Ta-doped Σ5 (310)[001] symmetric tilt grain boundary in bcc W, replacing W, 1.26 solute atoms per nm²
functional: LAK + Landauer transport
remark: the same calculation in r2SCAN missed its lab check on pure metals' clean boundaries; may not be converged
specific resistance added to the clean boundary's: 0.090 fΩ m²
specific resistance: 1.37 fΩ m²
mean electron reflection probability: 51.3 %
Landauer conductance per area: 0.3730 ×10¹⁵ S/m²

β-Si3N4 [P63/m], Ir on Si's site, charge -1, spin 1, about Cs symmetry, nucleus: Si with 4 N at 1.66 to 1.76 Å, 2.98 Å from the atom with the most spin, mean of 2 alike
functional: HSE06 hybrid DFT
remark: the ground state is unsure; the isotropic part lacks core polarization
principal ²⁹Si hyperfine value (smallest in size): -6.51 MHz
principal ²⁹Si hyperfine value (middle in size): -8.40 MHz
principal ²⁹Si hyperfine value (largest in size): -8.54 MHz

wurtzite AlN [P6$_3$mc], C substitutional on N next to a Ca substitutional on Al, charge 0, atom: Ca with 4 N at 2.20 to 2.89 Å and 1 C at 2.22 Å, part of the defect
functional: r²SCAN ΔSCF
remark: such values missed their lab check, which had only other elements
core-level Ca 2p binding-energy shift (relative to Ca on Al's site at charge -1): 1.12 eV
initial-state part of the Ca 2p shift (relative to Ca on Al's site at charge -1): 1.44 eV
final-state (screening) part of the Ca 2p shift (relative to Ca on Al's site at charge -1): -0.32 eV

amorphous In-Ga-Zn oxide (In:Ga:Zn = 4:1:1), O atom (neighbours Zn at 2.00 Å (which has 4 O), In at 2.14 Å (6 O), In at 2.18 Å (6 O), In at 2.18 Å (5 O)), defect-free, quenched sample 5, 1 eV broadening, energy scale calibrated to ZnO's measured peak
functional: LAK with a full core hole on r²SCAN geometries
remark: such values missed their lab check; a learned potential made the glass
onset of the O K-edge absorption (where the cross-section reaches 0.25 Mb): 531.39 eV
centroid of the O K-edge absorption (over 528 to 548 eV): 538.69 eV
peak energy of the O K-edge absorption (1st of 3 peaks): 533.2 eV
peak energy of the O K-edge absorption (2nd of 3 peaks): 535.7 eV
peak energy of the O K-edge absorption (3rd of 3 peaks): 539.2 eV

protolytic elimination of HCl from MoCl$_2$F$_3$ + HF to form MoClF$_4$ in the gas phase
functional: transition-state theory with Eckart tunneling on PBE0-D3(BJ)//ωB97X-D3(BJ)
remark: the same calculation in ωB97M-V missed its lab check on rates
log10 of the rate constant in cm³ molecule⁻¹ s⁻¹ (100 °C, high-pressure limit): -13.7
log10 of the rate constant in cm³ molecule⁻¹ s⁻¹ (200 °C, high-pressure limit): -13.6
log10 of the rate constant in cm³ molecule⁻¹ s⁻¹ (300 °C, high-pressure limit): -13.6
log10 of the rate constant in cm³ molecule⁻¹ s⁻¹ (400 °C, high-pressure limit): -13.5

interfacial Pt in the Rh(111)/SiO$_2$(0001) coincidence interface (crystalline SiO$_2$, α-quartz structure, O-terminated), solute on the most open Rh site, one per 0.81 nm², 13:4 cell match, 13.9° rotation, SiO$_2$ strain -1.5% and -1.5%
functional: r2SCAN meta-GGA
remark: not checked against measurements; an idealized interface, with no sites tried inside the SiO2
segregation energy from a substitutional site in bulk Rh (negative if bound): -0.14 eV

gas-phase reaction LaCp2(OtBu) → LaCp2 + OtBu
functional: PBE0-D3(BJ)
remark: not checked against measurements
reaction entropy at 298 K and 1 bar: 175 J/(mol K)

amorphous In-Ga oxide (In:Ga = 1:5), O atom (bonded to 3 Ga; 3.23 Å from the defect) at an O vacancy with two H 4.0 and 5.8 Å away (charge +2; as one H on metal and a hydroxyl; the missing O was bonded to 3 Ga; the metals nearest to the vacant site are Ga at 2.1 Å, Ga at 2.2 Å, Ga at 2.6 Å, Ga at 2.8 Å and Ga at 3.0 Å)
functional: HSE06 on r²SCAN geometries
remark: such values missed their lab check; a learned potential made the glass; includes a lasting rearrangement of the glass
quadrupole coupling C_Q of ¹⁷O: 5.05 MHz

O vacancy near the interface of SiO2 on Si3N4 (model 2), z = 3.2 Å into a-SiO$_2$ (z = 0 at interface 1), bonding neighbors: 2 Si
functional: TASK
remark: one site in one model; shallow levels aren't counted
stable charge with the Fermi level at the VBM of amorphous Si3N4: 0.00 e
stable charge with the Fermi level at the CBM of amorphous Si3N4: -1 e

amorphous indium zinc oxide with an atomic In:Zn ratio of 1:5, O atom (neighbours Zn at 1.94 Å (which has 4 O), Zn at 2.02 Å (4 O), In at 2.11 Å (5 O), In at 2.31 Å (5 O); 2.4 Å from the defect) at an O vacancy (charge +2; the missing O was bonded to 2 In and 2 Zn; nearest metals Zn at 2.3 Å, Zn at 2.4 Å, In at 2.4 Å, In at 2.7 Å and Zn at 2.9 Å)
functional: LAK ΔSCF on r²SCAN geometries
remark: not checked against measurements; a learned potential made the glass; without the cell's charged background, about 0.2 eV higher per unit of positive charge
core-level O 1s binding-energy shift (relative to its element's mean in the defect-free film): 0.49 eV

reaction Ti(N(CH3)2)2Cl2* → Ti(CH3NCH2)(N(CH3)2)Cl2* + H* on Al-terminated Al3Ti(110) precovered with 2.9 CH3CH(CH2)CH3 per nm², simulation cell of 1.4 nm² in the surface plane
functional: rev-vdW-DF2
remark: the layer rearranges into a higher form than its reference, and a lower one may exist; the search may have missed a lower arrangement of the layer
C-H distance in the transition state (breaking bond): 1.57 Å
magnitude of the transition state's imaginary frequency (rigid slab): 1355 cm-1
zero-point correction to the forward barrier: -0.22 eV

(O$_2$)_i in amorphous In–Ga–Zn–O (In:Ga:Zn = 1:3:2), charge -1, as a superoxide ion, with O bonded to Zn at 2.05 Å, In at 2.50 Å, and O bonded to Ga at 2.19 Å
functional: r2SCAN meta-GGA
remark: a learned potential made the glass
O-O bond length: 1.328 Å
highest harmonic wavenumber of the defect's atoms, with the host held: 1160 cm-1
mean Bader charge of that O: -0.40 e

ZrHfO$_4$ [Pc], W substitutional on Hf next to an interstitial H atom, M$_{tot}$ = 2 μ_B at q = +1, M$_{tot}$ = 1 μ_B at q = 0, metastable state at q = 0
functional: HISS
remark: such barriers missed their lab check, and real ones can be far lower
classical capture barrier from the configuration-coordinate curves (electron capture at charge +1): 0.00 eV
Marcus capture barrier (electron capture at charge +1): 0.01 eV

polar Pca2₁ HfO$_2$ with cation-site fractions of 6.25% Al and 3.12% Mo, 0 GPa, one Hf$_{29}$Al$_2$MoO$_{64}$ quasirandom supercell, spatially uniform +P to −P switching, cross-plane oxygen motion through Pbcm
functional: r2SCAN meta-GGA
remark: not checked against measurements
switching barrier: 172.7 meV per formula unit
energy of the reversed state relative to the start, with the dopants left in place: 7.8 meV per formula unit
spontaneous polarization (half the charge switched along c): 80.7 μC/cm²

reaction 2 CoCp(CO)2(g) + 1/2 Si2Cl6(g) + 5/2 H2(g) → Co2Si(s) + 2 CpH(g) + 4 CO(g) + 3 HCl(g)
functional: ωB97M(2) with measured sublimation enthalpies and rev-vdW-DF2's formation energy of the solid
remark: the same calculation in ωB97M-V missed its lab check
reaction enthalpy at 298 K: 6.68 eV

In$_2$O$_3$ with an amorphous structure, In atom (with a share of the trapped electrons; neighbours O at 2.16, 2.18, 2.21, 2.32 and 2.43 Å; nearest metal In at 2.83 Å; 2.75 Å from the defect) at interstitial H (charge -1; as a hydroxyl; nearest metals In at 2.5 Å, In at 2.6 Å, In at 2.8 Å, In at 2.8 Å and In at 3.0 Å)
functional: r2SCAN meta-GGA
remark: a learned potential made the glass; it may ionize in a larger cell; metals trap two of the electrons, and in HSE06 such forms are almost never as stable as charge +1; includes a lasting rearrangement of the glass
gain of s electrons in the atom's sphere (relative to the same atom without the defect): 0.06

amorphous In-Ga-Zn oxide (In:Ga:Zn = 2:3:1), O atom (of a hydroxyl; neighbours Ga at 1.91 Å (which has 4 O), In at 2.29 Å (6 O), In at 2.52 Å (4 O); H at 0.997 Å; 1.0 Å from the defect) at interstitial H (charge -1; as a hydroxyl; nearest metals Ga at 2.3 Å, Ga at 2.3 Å, Ga at 2.7 Å, In at 2.8 Å and In at 2.9 Å)
functional: HSE06 ΔSCF on r²SCAN geometries
remark: a learned potential made the glass; metals trap two of the electrons, and in HSE06 such forms are almost never as stable as charge +1; without the cell's charged background, about 0.2 eV higher per unit of positive charge
core-level O 1s binding-energy shift (relative to its element's mean in the defect-free film): 1.77 eV

RuAl [Pm-3m], Cr on Al's site
functional: RPBE on r²SCAN geometries
remark: not checked against measurements
solution energy (against bulk Cr and bulk Al): 1.16 eV

MgO(100) after 5.7 per nm² O-to-2 Cl replacements on the bare surface, recoil ejection of Mg from the surface, Mg atom 1.42 Å below the topmost atom, with 6 Mg-Cl bonds to the surface, 11.52 eV recoil along the outward surface normal, 1.41 nm² cell, 0 K, single trajectory
functional: r²SCAN molecular dynamics
kinetic energy of the Mg along the normal (at 5.68 fs): 11.06 eV
kinetic energy of the Mg along the normal (at 11.53 fs): 10.20 eV
kinetic energy of the Mg along the normal (at 16.58 fs): 9.53 eV
kinetic energy of the Mg along the normal (at 22.86 fs): 8.46 eV
kinetic energy of the Mg along the normal (at 29.65 fs): 6.78 eV
kinetic energy of the Mg along the normal (at 36.03 fs): 5.31 eV

hydroxylated α-Al$_2$O$_3$(1-102) surface with 4.1 terminal and 4.1 bridging OH groups per nm², Al atom (in C2H6Al; bonded to 2 C, and to 2 O of the surface) of reacted AlMe3 (split into C2H6Al (on Al and O) and CH3 (on Al)), areal coverage of 0.82 per square nanometer
functional: r²SCAN ΔSCF on r²SCAN+rVV10 geometries
remark: not checked against measurements; other products may be lower
core-level Al 2p3/2 binding-energy shift (relative to Al bonded to 3 C in gaseous AlMe3): -0.26 eV
initial-state part of the Al 2p3/2 shift (relative to Al bonded to 3 C in gaseous AlMe3): 0.86 eV
final-state (screening) part of the Al 2p3/2 shift (relative to Al bonded to 3 C in gaseous AlMe3): -1.12 eV

4H-SiC, Be substitutional on Si, 4H polytype, charge 0, spin 1, on the hexagonal site of Si, about Cs symmetry, nucleus: C with 4 Si at 1.89 to 1.91 Å, 3.01 Å from the atom with the most spin, mean of 2 alike
functional: DD-PBE0 on HSE06 geometries
isotropic ¹³C hyperfine coupling a: 4.05 MHz
axial ¹³C hyperfine coupling b (A∥ = a + 2b): 3.46 MHz
net spin on the atom (in its Voronoi cell): 0.063 electrons

diamond cubic Si [Fd-3m], S on Si's site next to interstitial Ni, in its lowest form at each charge
functional: DD-r²SCAN
lowest principal value of the elastic dipole (positive if it expands the crystal) (charge +1, Fermi level at the valence band top): 0.1 eV
middle principal value of the elastic dipole (positive if it expands the crystal) (charge +1, Fermi level at the valence band top): 1.7 eV
highest principal value of the elastic dipole (positive if it expands the crystal) (charge +1, Fermi level at the valence band top): 9.5 eV

gaseous PO2H, name: hydridodioxophosphorus
functional: G0W0@ωB97X-D3(BJ)//ωB97X-D3(BJ)
remark: not checked against measurements
binding energy of occupied level 6 (counted from the highest, with levels of like energy grouped): 20.2 eV
binding energy of occupied level 7 (counted from the highest, with levels of like energy grouped): 31.4 eV
binding energy of occupied level 8 (counted from the highest, with levels of like energy grouped): 32.8 eV

amorphous indium gallium oxide with an atomic In:Ga ratio of 1:2, O atom (bonded to 1 In and 2 Ga at 1.86 to 2.13 Å), pristine, quenched model 8
functional: r2SCAN meta-GGA
remark: such values missed their lab check; a learned potential made the glass
quadrupole coupling C_Q of ¹⁷O: 5.36 MHz
field-gradient asymmetry η: 0.25